Simulation summary

Au₂InAl (P2₁/m, monoclinic)
functional: r2SCAN
plasma frequency: 6.87 eV
root-mean-square Fermi velocity: 11.6 ×10⁵ m/s
electrical resistivity times electron MFP: 12.6 ×10⁻¹⁶ Ω m²
min. plasma freq.: 5.42 eV
ωp,max: 8.05 eV
product of bulk resistivity and mean free path (ρ0λ) along the optimal axis: 9.40 ×10⁻¹⁶ Ω m²

TlZn₂F₅ (Cmcm, orthorhombic)
functional: r2SCAN shifted to the HSE06 gap
long-wavelength refractive index: 1.70
optical dielectric constant: 2.88
n(589 nm): 1.73
long-wavelength birefringence: 0.014
birefringence (λ = 589 nm): 0.019
Vd: 34

Ti₂Cu₂Ga (P4/mbm, tetragonal)
functional: r2SCAN
E_f: -0.2 eV per atom

Rb₂PbHfS₄ (C2/c, monoclinic)
functional: r2SCAN+rVV10
mean Bader effective charge QB of Rb: 0.80 e
mean Bader effective charge QB of Pb: 1.06 e
mean Bader effective charge QB of Hf: 2.26 e
mean Bader effective charge QB of S: -1.23 e

La₃TcO₆(BO₃) (P6₃, hexagonal)
functional: r2SCAN
valence-band separation Ev1 − Ev2 within the VBM spin channel: 0.00 eV

Cs₂Sb₄O₇ (P-1, triclinic)
functional: r2SCAN
5p orbital population per Cs atom (occupied states): 5.9
VBM-referenced center of mass of the occupied Cs 5p partial DOS: -7.72 eV
5s orbital population per Sb atom (occupied states): 1.4
VBM-referenced center of mass of the occupied Sb 5s partial DOS: -6.22 eV
5p orbital population per Sb atom (occupied states): 1.6
VBM-referenced center of mass of the occupied Sb 5p partial DOS: -3.23 eV

C16H16I2O14Zn2 (C2)
functional: r2SCAN+rVV10
volume: 11 A^3/atom

Ba₂RhOF₆ (Cc, monoclinic)
functional: r2SCAN
net magnetization: 0.0 μB/atom

MgIr₂Zn₆ (R-3m, rhombohedral)
functional: r2SCAN
interband imaginary permittivity ε″ at 0.5 eV: 70
interband imaginary permittivity ε″ at 0.75 eV: 31
interband imaginary permittivity ε″ at 1 eV: 23
interband imaginary permittivity ε″ at 1.25 eV: 19
interband imaginary permittivity ε″ at 1.5 eV: 18
interband imaginary permittivity ε″ at 2 eV: 15

WO₂F (C2/c, monoclinic)
functional: r2SCAN+U shifted to the HSE06 gap
photon energy at which the direct absorption coefficient reaches 10 μm⁻¹: 1.71 eV
ideal solar cell efficiency η (thickness L = 0.5 μm, direct absorption): 0.1 %

Sr₂YMn₂AlO₇ (Ima2, orthorhombic)
functional: HSE06
calculated minimum direct band gap: 2.63 eV

CoNb₄C₂S₄ (P2/m, monoclinic)
functional: r2SCAN
d ln μ/d ln V of the magnetic moment μ: 1.39
incompressibility K: 128 GPa

La₃Si₂O (C2/c, monoclinic)
functional: r2SCAN
free-carrier plasma energy without interband screening: 1.86 eV
lowest principal unscreened plasma frequency: 1.40 eV
lowest plasmon energy: 13.12 eV
solar absorptivity of the opaque material: 56 %
visible light transmission (VLT) through a 10 nm film: 29 %
spectral width of the indefinite-permittivity range: 0.00 eV

AgAuH₂F₈ (C2/m, monoclinic)
functional: r2SCAN+rVV10
Vzz(Ag): 6.17 ×10²¹ V/m²
silver electric field gradient (EFG) asymmetry parameter: 0.78
Vzz(H): 3.78 ×10²¹ V/m²
hydrogen electric field gradient (EFG) asymmetry parameter: 0.01
modulus of the hydrogen nuclear quadrupole coupling e²Qq/h: 0.261 MHz
frequency of the uppermost H NQR line: 0.197 MHz

TbMnSi (P4/nmm)
functional: r2SCAN
Re(ε) at 633 nm: 5.1
dielectric loss factor ε″ at 633 nm wavelength: 20

CoMoPoO6 (P21212)
functional: r2SCAN+U+rVV10 shifted to the HSE06 gap
na(589 nm): 2.39
b-axis refractive index at 589 nm: 2.44
nc(589 nm): 2.30